First-principles data

isolated slab with 8 metal-atom layers built from bulk ferroelectric Pca21 HfO₂ in the (101) orientation, polar axis c, at +1.5% biaxial strain, bare by r2SCAN on r2SCAN+rVV10 geometries (remark: not checked against measurements; it may have no barrier to the lower form; only metastable) -> vacuum level at the polarization's positive face minus that at its negative face -2.13 eV
isolated slab with 8 metal-atom layers built from bulk ferroelectric Pca21 Hf₀.₅Zr₀.₅O₂ in the (101) orientation, polar axis c, Hf and Zr in alternate planes, with 2 H2O taken up on each face and 1 × (H⁺ taken off on the positive face and H⁺ added on the negative face) per 37 Å² cell by LDA on r2SCAN+rVV10 geometries (remark: not checked against measurements; sensitive to the arrangement of H) -> vacuum level at the polarization's positive face minus that at its negative face 1.14 eV
a free-standing (001) film of 6 cation layers cut from polar orthorhombic (Pca21) ZrO2, polar axis c, 1×2 cell, with 1 × (OH⁻ added on the positive face and H⁺ added on the negative face) per 53 Å² cell by HSE06 on r2SCAN+rVV10 geometries (remark: not checked against measurements; sensitive to the arrangement of H) -> vacuum level at the polarization's positive face minus that at its negative face 1.31 eV